Calculated properties

At the MS-PBEl level, Zn₂AgBa(112̄0) in R3̄m, no. 166 (4.5 Å thick film) shows a D(E) averaged from about 0.2 eV below to about 0.2 eV above EF of 0.686 states/eV per atom.